DFT (PBEsol) gives Ni3PtS6 [R3] a lowest optical-branch frequency at the BZ center (negative for an imaginary mode) of 131.9 cm^-1.

hybrid DFT (HSE06) predicts that CuCo3Ca2 [R-3m] (cell parameters taken from Ca2Co3Au) has a lowest optical-branch frequency at the BZ center (negative for an imaginary mode) of 92.15 cm^-1.

LDA (VWN) gives RhPdFeGe [F-43m] a magnetic moment per atom of 0.8 μB per atom.

optB88-vdW gives TaCs3Se2Po2 [Fmm2] a lowest optical-branch frequency at the BZ center (negative for an imaginary mode) of 24.72 cm^-1.

MACE-MPA-0 (machine-learned potential) gives BiTiLaO6 [P312] a bulk modulus K of 123 GPa.

PET-MAD-S 1.6 (machine-learned potential) gives ZnW2S4 [Fd-3m] a lowest optical-branch frequency at the BZ center (negative for an imaginary mode) of -289.3 cm^-1.

DFT (PBEsol) predicts that As2Te5 [Fdd2] has a volume per atom of 37 Å³/atom.

DFT (r2SCAN) predicts that ZnMgO2 [Pmn21] has a heat of formation of -2.2 eV/atom.

rSCAN predicts that AlCdMnAgO4 [I-4] (remark: doubtful: it includes the strain energy of another functional's geometry) has a heat of formation of -1.8 eV/atom.

DFT (r2SCAN) gives InAgBr4 [I-4] (at 3 GPa) a volume per atom of 29 Å³/atom.

DFT (PBEsol) gives MoRu3Al2 [P4/mmm] a volume per atom of 14 Å³/atom.

PET-OMAD-S (machine-learned potential) predicts that WLuO4 [P2/c] (at 15 GPa) has a volume per atom of 11 Å³/atom.

SOGGA11 gives Mo7Ta [P4/mmm] a calculated Eg of 0.0 eV.

WC gives Al3TiRh4 [P4/mmm] an electronic density of states near the Fermi level (within about 0.2 eV) of 0.543 states/eV per atom.

In experiments on unstrained LaNbO4 (monoclinic, C2/c), the density is 5.906 g/cm³ (powder, X-ray density, XRD unit cell). DFT (r2SCAN) predicts that t-lanthanum niobate (+0.8% (001) biaxial strain) has a unit cell dimension a of 5.450 Å, a c of 11.54 Å, a calculated density of 5.730 g/cc, a mean nearest-neighbour distance of 1.976 Å, a minimum first-shell distance around Nb of 1.869 Å and a maximum distance from Nb to its first-shell neighbors of 1.869 Å.

optB88-vdW gives La2MgO4 [Cmce] a calculated Eg (direct) of 3.400 eV.

DFT (PBEsol) predicts that VHf2C [P63/mmc] has a bulk modulus K of 145 GPa.

DFT (PBEsol) predicts that Mg5CaSb4 [P-3m1] has a volume per atom of 27 Å³/atom.

SOGGA11 predicts that SrBeSbH [P3m1] (-3% uniaxial strain along [0001]) has a volume per atom of 20 Å³/atom.

MS2 predicts that AlY2Si2 [Immm] (+1% (001) biaxial strain) has an electronic density of states near the Fermi level (within about 0.2 eV) of 0.464 states/eV per atom.

GW (G0W0 from r2SCAN) gives Ge2SSe3 [Cm] (-3.6% (001) biaxial strain) a calculated Eg (direct) of 2.588 eV.

DFT-LDA gives Ru3Ir [Pmm2] (remark: doubtful) a mean magnitude of the group velocity on the Fermi surface of 5.699 10⁵ m/s.

PET-OMAD-S (machine-learned potential) predicts that NaRbTe [F-43m] has a volume per atom of 42 Å³/atom.

SevenNet-l3i5 (machine-learned potential) predicts that HgMg3Se4 [Cmmm] has a Hill shear modulus of 20.44 GPa, a polycrystalline Young's modulus (Hill) of 55.20 GPa, a polycrystalline Poisson's ratio ν (Hill average) of 0.350, a vL (polycrystal) of 4.005 km/s, a shear sound speed (polycrystalline) of 1.921 km/s and an elastic-constant Debye temperature TD of 229.2 K.

rev-vdW-DF2 predicts that AlBN2 [Cm] (+0.5% (100) biaxial strain) has an elastic strain energy of 0.743 meV per atom and a half-trace of the in-plane stress tensor (compression negative) of 2.722 GPa.

DFT (PBEsol) gives AgAu3 [Fmmm] (remark: doubtful: it relaxed to a cell whose proportions differ from the given one's by over 8%) an electronic density of states near the Fermi level (within about 0.4 eV) of 0.283 states/eV per atom.

MACE-MPA-0 (machine-learned potential) predicts that ZnNiBaF6 [P312] has a Hill shear modulus of 24.00 GPa, a polycrystalline Young's modulus (Hill) of 63.44 GPa, a stiffness matrix element C11 of 99.96 GPa, a stiffness matrix element C12 of 48.44 GPa, a stiffness matrix element C13 of 42.66 GPa and a stiffness matrix element C33 of 73.84 GPa.

SevenNet-l3i5 (machine-learned potential) gives In5AlP4Sb2 [P3m1] (+1.5% uniaxial strain along [1-100]) (remark: without LO-TO splitting) an ω_max(Γ) of 408 cm^-1.

PET-OMat-S (machine-learned potential) gives AuTa [P4/nmm] a lowest optical-branch frequency at the BZ center (negative for an imaginary mode) of 90.37 cm^-1.

DFT (PBEsol) gives dolomite-type MgSrC2O6 (remark: doubtful) a harmonic average of the effective mass of holes over crystal directions of 3.680 m_0.

hybrid DFT (HSE06) predicts that LuCuGe [P63mc] has an electronic density of states near the Fermi level (within about 0.2 eV) of 0.091 states/eV per atom, a Hill shear modulus of 67.77 GPa, a polycrystalline Young's modulus (Hill) of 164.9 GPa, a stiffness matrix element C11 of 201.2 GPa, a stiffness matrix element C12 of 67.77 GPa and a stiffness matrix element C13 of 55.57 GPa.

LAK predicts that Mg4LaCaAs4 [C2/m] (remark: doubtful: it includes the strain energy of another functional's geometry) has a mixing enthalpy with respect to P-3m1 CaMg2As2 and P-3m1 LaMg2As2 of 21.26 meV per atom.